crystal & symmetry & theory & remark & result \\
\hline
Bi4Ba5 & Cmce & HSE06 & - & calculated bandgap 0.41 eV \\
AuGaTe2 & P1 & r2SCAN+rVV10 & - & hole mass 7° off [1−11] 0.27 m₀; hole mass 18° off [10−1] 0.56 m₀; hole mass 20° off [111] 1.7 m₀ \\
ScNi5P2 & Immm & r²SCAN & - & volume-normalized absorption cross section of a small nanosphere in water (400–700 nm) 19 μm²/μm³; volume-normalized absorption cross section of a small nanosphere in water (700–1350 nm) 5.5 μm²/μm³ \\
InMgCa & I4/mmm & r²SCAN & - & bare Drude plasma energy 4.34 eV; lowest principal unscreened plasma frequency 3.72 eV; lowest plasmon excitation energy 10.89 eV; plasmonic figure of merit −ε′/ε″ at 633 nm 0.50; total solar absorptance of an opaque surface 36 %; visible light transmission (VLT) through a 10 nm film 31 % \\
ZnIrRhY2 & Imm2 & r²SCAN & metallic, and in good metals electrons carry most of the heat & bulk/shear modulus ratio 3.06; speed of longitudinal sound waves 4.40 km s⁻¹; sound velocity vT (shear mode) 2.10 km s⁻¹; Debye-averaged speed of sound 2.36 km s⁻¹; Debye characteristic temperature 260 K; minimum lattice thermal conductivity κ_min 0.65 W/m-K \\
C4H12N14O2 & P21/c & r2SCAN+rVV10 & - & Vzz at the O nucleus 26.1 ×10²¹ V/m²; asymmetry parameter of the electric field gradient at O 0.25; absolute value of eQV_zz/h at the oxygen nucleus 16.2 MHz; highest-frequency O NQR line 4.79 MHz \\
RaPdSe2O6 & C2/c & r²SCAN & - & calculated bandgap 1.96 eV \\
C4H4Br2O4 & P21/c & r2SCAN+rVV10 & - & calculated minimum vertical gap between the valence and conduction bands 3.93 eV \\
ScNi7 & Fm-3m & r²SCAN & - & Vzz at the Sc nucleus 0.00 ×10²¹ V/m² \\
α-tin telluride & - & r2SCAN+rVV10 & - & mean Bader basin volume V_Bader of Sn 26.1 Å^3; mean Bader basin volume V_Bader of Te 37.8 Å^3 \\
Al5CuCoLa & Imm2 & r²SCAN & - & density of states at the Fermi level 0.37 per eV per atom \\
cesium tetrafluoroberyllate & Pnma & r²SCAN & - & B0 28 GPa \\
MgAg2SiS4 & I-4 & HSE06 & - & calculated minimum vertical gap between the valence and conduction bands 3.18 eV; calculated SOC-corrected band gap 2.91 eV \\
Al4PdIrSc2 & Amm2 & r²SCAN & - & average Bader charge of Sc 1.59 e; average Bader charge of Ir -4.36 e; average Bader charge of Pd -3.31 e; average Bader charge of Al 1.13 e \\
TlCaUBr6 & P-31c & r2SCAN+U shifted to the HSE06 gap & - & absorption threshold for vertical transitions at α = 1 μm⁻¹ 3.05 eV; calculated absorption threshold measured from the band-gap energy 0.02 eV; absorption threshold for vertical transitions at α = 10 μm⁻¹ 3.43 eV; optical absorption coefficient for vertical transitions at a wavelength of 589 nm 0.00 per μm; ideal solar cell efficiency for a 0.5 μm thick absorber with direct absorption only 3.9 % \\
Cu2Mg4Y & Cmmm & r²SCAN & - & interband ε2 at 3 eV 9.9; interband ε2 at 5 eV 2.8 \\